Relaxed structures from a DFT study of these cases:
- bulk polar (Pca21) HfO2; stress-free
- bulk bcc Cr; stress-free
- a shorted capacitor of polar (Pca21) HfO2 (111) between Cr(111) electrodes; 6 cation planes thick, bcc Cr strained to fit the film, abrupt single-domain model

They can include metastable forms, forms that only their symmetry keeps from distorting, and reference structures, such as a clean host or a free molecule. Many lattices were held, and may come from another functional. Learned potentials proposed many of the starting structures, and made any amorphous part.

A periodic stack of film and electrode (30 Cr, 24 Hf and 48 O atoms), relaxed in r2SCAN+rVV10 with its third lattice vector free:
102
Lattice="-3.4706 6.1986 0 -7.2375 0 0 0.0849 2.3544 26.1966" pbc="T T T"
Hf -3.956 0.038 0.046
Hf -8.852 3.207 0.096
O -3.387 1.966 0.493
O -6.976 3.056 0.93
O -9.039 5.293 0.925
O -0.696 0.444 1.654
O -4.584 3.726 1.943
O -6.843 6.189 2.106
O -1.861 3.19 2.254
O -5.49 1.17 2.703
Hf -3.54 2.036 2.765
Hf -7.288 2.098 2.865
Hf -8.658 5.241 2.98
Hf -5.164 5.327 3.072
O -6.928 4.081 3.481
O -1.759 1.205 3.797
O -3.229 5.084 3.862
O -4.116 2.533 4.624
O -8.055 5.826 4.907
O -6.831 2.093 5.016
O -5.343 5.31 5.197
O -1.722 3.278 5.642
Hf -7.018 4.121 5.707
Hf -3.526 4.201 5.815
Hf -1.416 1.166 5.898
Hf -5.162 1.238 6.006
O -3.167 6.192 6.41
O -5.24 3.317 6.731
O -3.219 1.003 6.802
O -7.594 4.643 7.57
O -0.807 1.749 7.827
O -3.063 4.2 7.949
O -5.341 1.217 8.13
O -5.193 5.392 8.561
Hf -3.254 6.231 8.64
Hf -4.886 3.278 8.825
Hf -6.997 6.307 8.752
Hf -8.631 3.352 8.945
O -3.164 2.102 9.345
O -6.685 3.116 9.741
O -8.716 5.424 9.681
O -3.847 6.774 10.493
O -4.257 3.889 10.716
O -6.525 6.3 10.885
O -1.562 3.333 11.071
O -5.196 1.29 11.455
Hf -3.261 2.149 11.553
Hf -6.99 2.218 11.667
Hf -8.341 5.395 11.779
Hf -4.839 5.456 11.882
O -6.595 4.215 12.292
O -1.489 1.35 12.617
O -2.909 5.258 12.655
O -4.023 2.805 13.289
O -7.657 6.077 13.69
O -6.506 2.174 13.832
O -4.997 5.473 14.047
O -1.331 3.539 14.253
Hf -6.711 4.319 14.46
Hf -3.222 4.171 14.561
Hf -4.441 7.485 14.665
Hf -4.879 1.362 14.9
O -2.766 6.174 15.145
O -2.879 1.806 15.263
O -4.988 3.455 15.68
Cr -2.619 5.86 16.987
Cr -2.702 1.555 17.075
Cr -6.429 3.573 17.077
Cr -3.983 3.687 17.574
Cr -7.512 5.682 17.603
Cr -0.388 1.612 17.689
Cr -5.103 5.712 18.337
Cr -1.587 3.664 18.356
Cr -8.618 7.739 18.396
Cr -6.348 3.62 19.2
Cr -2.691 5.703 19.204
Cr -6.286 7.777 19.257
Cr -3.941 3.642 19.979
Cr -7.516 5.686 19.992
Cr -3.839 7.767 20.009
Cr -5.121 5.676 20.7
Cr -1.563 3.594 20.797
Cr -8.689 7.788 20.805
Cr -6.376 3.62 21.584
Cr -2.697 5.69 21.552
Cr -6.249 7.776 21.622
Cr -7.627 5.659 22.273
Cr -3.921 3.548 22.442
Cr -3.817 7.827 22.449
Cr -5.245 5.616 22.982
Cr -8.576 7.795 23.149
Cr -1.526 3.629 23.229
Cr -3.186 6.063 23.691
Cr -6.391 3.826 23.836
Cr -6.23 7.411 23.894
O -7.913 7.056 24.936
O -8.097 3.97 25.1
O -3.262 6.47 25.542
O -5.582 3.534 25.677
O -5.518 7.637 25.862
Hf -3.518 8.452 26.001
Hf -5.071 5.498 26.186
